Relaxed structures from a DFT study of ZrCl4 adsorbed on β-Si3N4(0001) with 6.0 Si-H and 6.0 NH per nm²

They can include metastable forms and reference structures, such as a clean host or a free molecule. Learned potentials proposed many of the starting structures, and made any amorphous part.

A slab (Cl4H36N60Si45Zr), relaxed in r2SCAN+rVV10 with the first 60 atoms held:
146
Lattice="13.1581 0 0 -6.5791 11.3953 0 0 0 29" pbc="T T F"
H 10.907 0.976 5
H 6.859 1.361 5
H 1.971 1.461 5
H 4.328 4.775 5
H 0.28 5.159 5
H 8.55 5.26 5
H -2.251 8.573 5
H 6.859 8.957 5
H 1.971 9.058 5
H 4.546 1.866 5.36
H -0.657 2.727 5.36
H 9.268 3.005 5.359
H -2.033 5.664 5.36
H 5.922 6.525 5.36
H 2.689 6.803 5.359
H 4.546 9.463 5.36
H -0.657 10.323 5.36
H -3.89 10.602 5.359
N 8.772 0 6.197
Si 10.487 0.212 6.197
Si 7.731 1.379 6.197
Si 1.52 2.207 6.197
N -0.203 2.392 6.197
N 4.609 2.426 6.197
N 8.752 2.779 6.197
N 2.193 3.798 6.197
Si 3.908 4.011 6.197
Si 1.152 5.177 6.197
Si 8.099 6.006 6.197
N -1.97 6.225 6.197
N 6.376 6.191 6.197
N 2.173 6.577 6.197
N -4.386 7.597 6.197
Si -2.672 7.809 6.197
Si 7.731 8.975 6.197
Si 1.52 9.804 6.197
N -0.203 9.989 6.197
N 4.609 10.023 6.197
N -4.406 10.375 6.197
N 4.386 0 7.649
N 10.985 1.02 7.649
N 1.97 1.372 7.649
N 6.782 1.406 7.649
Si 5.059 1.591 7.649
Si -1.152 2.42 7.649
Si 9.251 3.586 7.649
N -2.193 3.799 7.649
N 4.406 4.818 7.649
N 0.203 5.205 7.649
N 8.549 5.171 7.649
Si -1.52 5.389 7.649
Si 5.427 6.218 7.649
Si 2.672 7.384 7.649
N 4.386 7.597 7.649
N -2.173 8.617 7.649
N 1.97 8.969 7.649
N 6.782 9.003 7.649
Si 5.059 9.188 7.649
Si -1.152 10.017 7.649
Si -3.908 11.183 7.649
N 8.772 -0.001 9.11
Si 10.49 0.202 9.094
Si 7.74 1.387 9.094
Si 1.51 2.212 9.094
N -0.218 2.394 9.103
N 4.615 2.412 9.104
N 8.762 2.792 9.105
N 2.193 3.8 9.111
Si 3.909 4 9.095
Si 1.16 5.185 9.094
Si 8.088 6.01 9.095
N -1.963 6.212 9.104
N 6.36 6.19 9.104
N 2.179 6.592 9.102
N -4.387 7.597 9.109
Si -2.671 7.798 9.093
Si 7.738 8.983 9.095
Si 1.509 9.809 9.09
N -0.218 9.988 9.106
N 4.612 10.008 9.104
N -4.399 10.389 9.104
N 10.965 1.024 10.532
N 1.983 1.391 10.533
N 6.792 1.388 10.533
N 4.386 4.817 10.534
N 0.215 5.194 10.534
N 8.56 5.19 10.535
N -2.198 8.618 10.53
N 1.977 8.981 10.537
N 6.789 8.985 10.533
Si 5.076 1.589 10.568
Si -1.159 2.408 10.569
Si 9.245 3.606 10.569
Si -1.501 5.394 10.572
Si 5.419 6.202 10.57
Si 2.665 7.391 10.57
Si 5.074 9.185 10.569
Si -1.168 9.999 10.566
Si -3.918 11.198 10.569
N -2.191 3.802 10.683
N 4.384 7.594 10.678
N -2.193 11.394 10.684
Si 10.482 0.253 12.005
Si 7.699 1.362 12.007
Si 1.563 2.197 12.009
N -0.143 2.365 11.953
N 4.608 2.486 11.954
N 8.702 2.748 11.954
Si 3.902 4.047 12.009
Si 1.124 5.144 12.007
Si 8.137 5.996 12.011
N 6.431 6.166 11.955
N -1.971 6.298 11.955
N 2.127 6.54 11.962
Si -2.688 7.855 12.009
Si 7.697 8.946 12.009
Si 1.548 9.826 11.971
N -0.15 9.955 11.959
N 4.593 10.082 11.951
N -4.462 10.339 11.952
N 8.772 0.007 12.135
N 2.198 3.798 12.157
N 8.769 7.598 12.155
H 2.763 6.656 12.744
H 4.549 1.929 12.796
H -0.595 2.702 12.793
H 9.205 2.982 12.8
H -1.984 5.757 12.81
H 5.973 6.493 12.797
H 4.601 9.538 12.806
H -0.599 10.302 12.798
H -3.951 10.567 12.795
H 10.939 1.033 13.175
H 2.01 1.396 13.169
H 6.789 1.361 13.172
H 4.371 4.837 13.168
H 0.197 5.136 13.157
H 8.584 5.197 13.172
H -2.227 8.657 13.161
H 1.998 9.023 13.177
H 6.78 8.962 13.168
Cl 4.102 7.743 14.644
Cl 0.063 7.609 14.912
Zr 2.068 8.665 15.451
Cl 1.91 10.992 15.478
Cl 2.276 8.177 17.717

A slab (Cl4H36N60Si45Zr), relaxed in r2SCAN+rVV10 with the first 60 atoms held:
146
Lattice="13.1581 0 0 -6.5791 11.3953 0 0 0 29" pbc="T T F"
H 10.907 0.976 5
H 6.859 1.361 5
H 1.971 1.461 5
H 4.328 4.775 5
H 0.28 5.159 5
H 8.55 5.26 5
H -2.251 8.573 5
H 6.859 8.957 5
H 1.971 9.058 5
H 4.546 1.866 5.36
H -0.657 2.727 5.36
H 9.268 3.005 5.359
H -2.033 5.664 5.36
H 5.922 6.525 5.36
H 2.689 6.803 5.359
H 4.546 9.463 5.36
H -0.657 10.323 5.36
H -3.89 10.602 5.359
N 8.772 0 6.197
Si 10.487 0.212 6.197
Si 7.731 1.379 6.197
Si 1.52 2.207 6.197
N -0.203 2.392 6.197
N 4.609 2.426 6.197
N 8.752 2.779 6.197
N 2.193 3.798 6.197
Si 3.908 4.011 6.197
Si 1.152 5.177 6.197
Si 8.099 6.006 6.197
N -1.97 6.225 6.197
N 6.376 6.191 6.197
N 2.173 6.577 6.197
N -4.386 7.597 6.197
Si -2.672 7.809 6.197
Si 7.731 8.975 6.197
Si 1.52 9.804 6.197
N -0.203 9.989 6.197
N 4.609 10.023 6.197
N -4.406 10.375 6.197
N 4.386 0 7.649
N 10.985 1.02 7.649
N 1.97 1.372 7.649
N 6.782 1.406 7.649
Si 5.059 1.591 7.649
Si -1.152 2.42 7.649
Si 9.251 3.586 7.649
N -2.193 3.799 7.649
N 4.406 4.818 7.649
N 0.203 5.205 7.649
N 8.549 5.171 7.649
Si -1.52 5.389 7.649
Si 5.427 6.218 7.649
Si 2.672 7.384 7.649
N 4.386 7.597 7.649
N -2.173 8.617 7.649
N 1.97 8.969 7.649
N 6.782 9.003 7.649
Si 5.059 9.188 7.649
Si -1.152 10.017 7.649
Si -3.908 11.183 7.649
N 8.772 0 9.141
Si 10.49 0.201 9.097
Si 7.739 1.387 9.097
Si 1.508 2.211 9.096
N -0.223 2.384 9.107
N 4.625 2.413 9.107
N 8.758 2.79 9.098
N 2.193 3.799 9.109
Si 3.911 3.999 9.096
Si 1.16 5.186 9.096
Si 8.088 6.011 9.093
N -1.962 6.212 9.103
N 6.36 6.19 9.103
N 2.176 6.597 9.107
N -4.386 7.597 9.107
Si -2.67 7.797 9.093
Si 7.741 8.982 9.093
Si 1.508 9.807 9.097
N -0.217 9.989 9.099
N 4.616 10.012 9.098
N -4.399 10.389 9.103
N 10.943 1.024 10.543
N 1.981 1.391 10.534
N 6.8 1.369 10.544
N 4.384 4.818 10.534
N 0.214 5.186 10.534
N 8.561 5.19 10.53
N -2.196 8.618 10.53
N 1.994 9.004 10.544
N 6.793 8.983 10.53
Si 5.077 1.586 10.573
Si -1.165 2.408 10.572
Si 9.245 3.607 10.556
Si -1.501 5.393 10.569
Si 5.42 6.2 10.569
Si 2.668 7.402 10.573
Si 5.08 9.182 10.556
Si -1.167 10.002 10.557
Si -3.92 11.198 10.569
N 4.383 -0.001 10.674
N -2.192 3.802 10.674
N 4.388 7.595 10.674
N 8.715 2.732 11.926
N -0.144 9.98 11.927
N 4.588 10.079 11.927
Si 10.502 0.249 12.025
Si 7.692 1.374 12.025
Si 1.559 2.197 12.01
N -0.148 2.364 11.954
N 4.606 2.488 11.954
Si 3.897 4.05 12.01
Si 1.123 5.148 12.01
Si 8.142 5.994 12.009
N 6.436 6.161 11.952
N -1.975 6.291 11.952
N 2.121 6.543 11.954
Si -2.683 7.853 12.009
Si 7.699 8.944 12.009
Si 1.544 9.773 12.026
N -4.461 10.338 11.952
N 2.193 3.799 12.154
N -4.386 7.597 12.155
N 8.772 0.001 12.38
H 4.555 1.936 12.801
H -0.602 2.683 12.801
H 9.192 2.984 12.783
H -2.012 5.742 12.801
H 5.979 6.469 12.801
H 2.625 6.775 12.801
H 4.571 9.542 12.785
H -0.601 10.265 12.785
H -3.967 10.58 12.801
H 11.013 1.029 13.168
H 2.004 1.396 13.171
H 6.761 1.427 13.169
H 4.368 4.836 13.17
H 0.207 5.163 13.171
H 8.589 5.185 13.164
H -2.207 8.644 13.165
H 1.965 8.94 13.168
H 6.775 8.961 13.164
Cl 9.129 2.339 15.096
Cl 4.042 9.929 15.1
Cl 0.001 10.537 15.101
Zr 8.776 0.006 15.224
Cl 8.778 0.009 17.556
